Computed values

Within G0W0@ωB97X-D3(BJ)//ωB97X-D3(BJ), gaseous In(CH2SiMe3)Cl2 (name: dichloro(trimethylsilylmethyl)indium) (remark: not checked against measurements) is found to have a binding energy of occupied level 8 counted down from the HOMO, degenerate levels counted once of 14.5 eV, a binding energy of occupied level 9 counted down from the HOMO, degenerate levels counted once of 15.0 eV, a binding energy of occupied level 10 counted down from the HOMO, degenerate levels counted once of 15.2 eV, a binding energy of occupied level 11 counted down from the HOMO, degenerate levels counted once of 16.1 eV, a binding energy of occupied level 12 counted down from the HOMO, degenerate levels counted once of 21.7 eV and a binding energy of occupied level 13 counted down from the HOMO, degenerate levels counted once of 22.5 eV. gaseous Sn(GeH3)Cl3 (name: trichloro(germyl)tin) was studied in G0W0@ωB97X-D3(BJ)//ωB97X-D3(BJ) (remark: not checked against measurements), where its binding energy of occupied level 8 counted down from the HOMO, degenerate levels counted once equals 19.6 eV, its binding energy of occupied level 9 counted down from the HOMO, degenerate levels counted once equals 24.7 eV and its binding energy of occupied level 10 counted down from the HOMO, degenerate levels counted once equals 25.5 eV. Within G0W0@ωB97X-D3(BJ)//ωB97X-D3(BJ), gaseous Bi(SH)3 (name: tris(sulfanyl)bismuth) (remark: not checked against measurements) is found to have a binding energy of occupied level 8 counted down from the HOMO, degenerate levels counted once of 14.1 eV, a binding energy of occupied level 9 counted down from the HOMO, degenerate levels counted once of 18.3 eV, a binding energy of occupied level 10 counted down from the HOMO, degenerate levels counted once of 22.1 eV and a binding energy of occupied level 11 counted down from the HOMO, degenerate levels counted once of 23.3 eV. Within G0W0@ωB97X-D3(BJ)//ωB97X-D3(BJ), gaseous AlMe2Et (name: ethyldimethylaluminium) (remark: not checked against measurements) is found to have a binding energy of occupied level 8 counted down from the HOMO, degenerate levels counted once of 15.0 eV, a binding energy of occupied level 9 counted down from the HOMO, degenerate levels counted once of 19.9 eV, a binding energy of occupied level 10 counted down from the HOMO, degenerate levels counted once of 21.8 eV and a binding energy of occupied level 11 counted down from the HOMO, degenerate levels counted once of 23.7 eV.